Calculated properties

amorphous InGaZnO4 (cooled at 270 K/ps), O atom (bonded to 1 In and 2 Zn; 3.51 Å from the defect) at interstitial H (charge -1; as H on metal; nearest metals Zn at 1.7 Å, Zn at 1.7 Å, Zn at 2.4 Å, Zn at 2.5 Å and Zn at 3.0 Å) by DFT (r2SCAN) (remark: not checked against measurements; a learned potential made the glass; usually not the lowest form at this charge; without the cell's charged background, about 0.2 eV higher per unit of positive charge; with the core hole its sign may differ) → initial-state O 1s binding-energy shift (relative to its element's mean in the defect-free film) -0.91 eV, initial-state O 1s binding-energy shift (relative to the same atom without the defect) -0.45 eV